Simulation summary

rhombohedral Mn3C2(0001) surface (space group #167), 6.6 Å slab by r2SCAN meta-GGA => average DOS within approximately ±0.2 eV of the Fermi level 0.471 states/eV per atom, electron spin polarization in an energy window around EF -72.41 %, largest single-site spin moment (m_max) 2.874 μ_B
monoclinic RhAgTe4(100) surface (space group #10), 20.5 Å slab by r2SCAN meta-GGA => average DOS within approximately ±0.2 eV of the Fermi level 0.297 states/eV per atom
monoclinic BiMnSe3(010) surface (space group #11), 12.7 Å slab by r2SCAN meta-GGA => average DOS within approximately ±0.2 eV of the Fermi level 0.307 states/eV per atom, electron spin polarization in an energy window around EF 76.20 %, largest single-site spin moment (m_max) 3.666 μ_B
V2Se3 (space group Cm) by BEEF-vdW => average DOS within approximately ±0.2 eV of the Fermi level 0.651 states/eV per atom
orthorhombic TaIrSi(001) surface (space group #62), 7.3 Å slab by DFT-LDA => average DOS within approximately ±0.2 eV of the Fermi level 0.633 states/eV per atom
orthorhombic IrRh(110) surface (space group #59), 11.0 Å slab by r2SCAN meta-GGA => average DOS within approximately ±0.2 eV of the Fermi level 1.216 states/eV per atom
LaAg4Al2 (space group I4/mmm), (100) surface, 3.5 Å film by r2SCAN meta-GGA (remark: doubtful) => average DOS within approximately ±0.2 eV of the Fermi level 0.550 states/eV per atom
trigonal TaMo5(11-20) surface (space group #164), 8.9 Å slab by r2SCAN+SOC (remark: doubtful) => average DOS within approximately ±0.2 eV of the Fermi level 0.686 states/eV per atom
cubic LaPt (space group #225) by OFR2 => average DOS within approximately ±0.2 eV of the Fermi level 0.539 states/eV per atom, mean Fermi velocity ⟨vF⟩ 6.795 10⁵ m/s
tetragonal TaRuRhGa(100) surface (space group #119), 10.3 Å slab by HISS => average DOS within approximately ±0.2 eV of the Fermi level 0.374 states/eV per atom
La2ZnIn (space group P4/mmm) by r2SCAN+SOC => average DOS within approximately ±0.2 eV of the Fermi level 0.857 states/eV per atom, mean Fermi velocity ⟨vF⟩ 2.795 10⁵ m/s
tetragonal Rh4PtGa5(110) surface (space group #123), 8.3 Å slab by GAM => average DOS within approximately ±0.2 eV of the Fermi level 0.459 states/eV per atom
tetragonal MgTi2Ga2(100) surface (space group #127), 10.4 Å slab by r2SCAN meta-GGA => average DOS within approximately ±0.2 eV of the Fermi level 0.801 states/eV per atom
monoclinic ScHf3Te8 (space group #12), 2D slab, 2L by DFT-LDA => average DOS within approximately ±0.2 eV of the Fermi level 0.278 states/eV per atom
TaWN (space group P4/nmm), (100) surface, 9.2 Å film by rev-vdW-DF2 => average DOS within approximately ±0.2 eV of the Fermi level 0.526 states/eV per atom
rhombohedral IrRh2CoAl4(11-20) surface (space group #166), 8.3 Å slab by r2SCAN+rVV10 => average DOS within approximately ±0.2 eV of the Fermi level 0.523 states/eV per atom
cubic Ra2LuMoO6(110) surface (space group #225), 8.9 Å slab by HSE06 hybrid DFT => average DOS within approximately ±0.2 eV of the Fermi level 0.357 states/eV per atom
monoclinic Sc4BBr3Cl2 (space group #12) by r2SCAN meta-GGA => average DOS within approximately ±0.2 eV of the Fermi level 0.419 states/eV per atom
TiZn3, (0001)-oriented slab, t ≈ 8 Å, outermost Zn atoms replaced with Cd by HSE06 hybrid DFT => average DOS within approximately ±0.2 eV of the Fermi level 0.315 states/eV per atom, electron spin polarization in an energy window around EF 47.02 %, largest single-site spin moment (m_max) 1.648 μ_B
Ta2NbWC2 (space group P3m1), (11-20) surface, 4.6 Å film by HSE06 hybrid DFT => average DOS within approximately ±0.2 eV of the Fermi level 0.547 states/eV per atom
rhombohedral Ba2PtAl (space group #160) by HSEsol => average DOS within approximately ±0.2 eV of the Fermi level 0.876 states/eV per atom
triclinic Ta2AgF12 (space group #2), 2D slab, 2L by r2SCAN+SOC => average DOS within approximately ±0.2 eV of the Fermi level 0.375 states/eV per atom
Cu2Sb2S5 (space group C2/m), sheet, 2 layers by PBEsol+D3 => average DOS within approximately ±0.2 eV of the Fermi level 0.560 states/eV per atom
rhombohedral NiAgCu2(11-20) surface (space group #160), 6.6 Å slab by HISS => average DOS within approximately ±0.2 eV of the Fermi level 0.206 states/eV per atom, electron spin polarization in an energy window around EF -3.42 %, largest single-site spin moment (m_max) 1.004 μ_B
Sc2InS (space group R3m), (11-20) surface, 5.3 Å film by r2SCAN meta-GGA => average DOS within approximately ±0.2 eV of the Fermi level 0.750 states/eV per atom
rhombohedral YNi4GaAl2(11-20) surface (space group #166), 4.0 Å slab by optPBE-vdW => average DOS within approximately ±0.2 eV of the Fermi level 0.721 states/eV per atom
MgIr2Sn2, (10-10) film, about 12 Å thick (on the ordered crystal's own axes), with Ru for the outermost Ir by HSE06 hybrid DFT => average DOS within approximately ±0.2 eV of the Fermi level 0.373 states/eV per atom
orthorhombic SrMg2Au (space group #63) by HSE06 hybrid DFT => average DOS within approximately ±0.2 eV of the Fermi level 0.458 states/eV per atom
RuAgCu2, (11-20)-oriented slab, t ≈ 8 Å, outermost Ag atoms replaced with Mg by HSE06 hybrid DFT => average DOS within approximately ±0.2 eV of the Fermi level 0.395 states/eV per atom, electron spin polarization in an energy window around EF -24.45 %, largest single-site spin moment (m_max) 1.390 μ_B
tetragonal Zr2Ti2VN5(110) surface (space group #107), 4.4 Å slab by HSE06 hybrid DFT => average DOS within approximately ±0.2 eV of the Fermi level 0.424 states/eV per atom
WRh3Al2, (101) film, about 11 Å thick ({301} on the underlying tetragonal axes), with Ti for the outermost Al by r2SCAN meta-GGA => average DOS within approximately ±0.2 eV of the Fermi level 0.508 states/eV per atom
orthorhombic W7Ag (space group #65) by HISS => average DOS within approximately ±0.2 eV of the Fermi level 0.344 states/eV per atom